Simulation summary

When an isolated slab with 6 metal-atom layers built from bulk P21/c ZrO₂ in the (001) orientation (2 Y_Zr and 1 V_O in a bare 2×1 cell of 54 Å², dopants in the first subsurface cation layer) is calculated with r2SCAN+rVV10 (remark: not checked against measurements; includes a lasting rearrangement of the host), the average effective coordination number of Y is 5.95, the average nearest-neighbor bond length of Y is 2.288 Å, the mean QTAIM charge of Y is 2.25 e, the shortest Y–Y distance is 4.85 Å, the minimum distance between Y and the oxygen vacancy is 2.09 Å and the average change in the vectors between bonded atoms far from any dopant is 0.02 Å.
We ran r2SCAN+rVV10 on an isolated slab with 6 metal-atom layers built from bulk P42/nmc Hf₀.₅Zr₀.₅O₂ in the (101) orientation (indexed on a 3.6 × 3.6 × 5.2 Å cell, Hf and Zr in alternate planes, bare, doped with 1 Y for Hf and 1 interstitial H per 45 Å² cell, dopants in the outermost cation layer) (remark: not checked against measurements) and found that its average effective coordination number of Y is 6.4, its average nearest-neighbor bond length of Y is 2.303 Å, its mean QTAIM charge of Y is 2.27 e, its nearest Y–H separation is 3.21 Å and its average change in the vectors between bonded atoms far from any dopant is 0.01 Å.